DFT results

Ti2TaNbSi4 (space group Pmmm), neutral Nb on the Si site (site 2 of 2), supercell size: 32 atoms, reference: pure elements
functional: SCAN
remark: doubtful: it includes the strain energy of another functional's geometry
energy of formation: 1.09 eV

GeBiSb3Te7 (space group P3m1), neutral Te-site vacancy (site 6 of 7), supercell size: 36 atoms, reference: pure elements
functional: rev-vdW-DF2
remark: doubtful
energy of formation: 1.90 eV

InGa3P4 (space group R3m), neutral In vacancy, 32-atom cell, from the pure elements
functional: PET-OMat-S+D3(BJ) (machine-learned potential)
energy of formation: 3.36 eV

Ge7SeTe6 (space group R3), neutral Te vacancy (site 2 of 2), 28-atom cell, from the pure elements
functional: AM05
remark: doubtful: it includes the strain energy of another functional's geometry
energy of formation: 1.70 eV

β-Ge3N4 (space group P63/m), neutral Ge-site vacancy, 28-atom supercell, N-rich conditions
functional: SevenNet-0+D3(BJ) (machine-learned potential)
energy of formation: 8.30 eV

Mo3WS4Te4 (space group P3m1), neutral W on the Mo site (site 2 of 3), supercell size: 36 atoms, reference: pure elements
functional: rVV10
energy of formation: 0.20 eV

ordered Ge0.8125Si0.1875 (space group Cm), neutral Si-site vacancy (site 3 of 3), 32-atom supercell, Ge-rich conditions
functional: DFT-PBE
remark: doubtful
energy of formation: 2.19 eV

SrAl4 (space group I4/mmm), neutral Al vacancy (4-fold site), 25-atom cell, Sr-rich
functional: DFT-PBE
energy of formation: 0.75 eV

SiC (space group P63/mmc), neutral Si-site vacancy, 36-atom supercell, Si-rich conditions
functional: DFT-PBE
remark: doubtful: it includes the strain energy of another functional's geometry
energy of formation: 2.07 eV

2H-MoTe2 (space group P63/mmc), neutral Te-site vacancy, 24-atom supercell, Mo-rich conditions
functional: MACE-MPA-0 (machine-learned potential)
remark: doubtful: it includes the strain energy of another functional's geometry
energy of formation: 1.77 eV

AlGa2In3As6 (space group P3m1), neutral In-site vacancy (site 3 of 3), supercell size: 36 atoms, reference: pure elements
functional: DFT-PBE
remark: doubtful: it includes the strain energy of another functional's geometry
energy of formation: 2.14 eV

TiZrPb2O6 (space group Pm), neutral O-site vacancy (next to 2 Ti), supercell size: 30 atoms, reference: pure elements
functional: DFT-PBE
remark: doubtful: it includes the strain energy of another functional's geometry
energy of formation: 4.43 eV

rocksalt BaTe (space group Fm-3m), neutral H interstitial defect, 32-atom supercell, Te-rich conditions
functional: DFT-r2SCAN
remark: doubtful: it includes the strain energy of another functional's geometry
energy of formation: 1.71 eV

ordered Si0.5Sn0.5 (space group Imm2), neutral Sn-site vacancy (site 3 of 3), 30-atom supercell, Si-rich conditions
functional: PET-OMAD-S (machine-learned potential)
energy of formation: 1.69 eV

ordered WS1.5Se0.5 (space group P3m1), neutral W self-interstitial, (0001) biaxial strain ε = +1%, 24-atom cell, relative to the pure elements
functional: PBE+rVV10L
remark: doubtful: it includes the strain energy of another functional's geometry
energy of formation: 4.30 eV

ordered Ga0.5Al0.5P (space group R3m), neutral Ga on the Al site, supercell size: 28 atoms, reference: pure elements
functional: DFT-PBE
energy of formation: 0.15 eV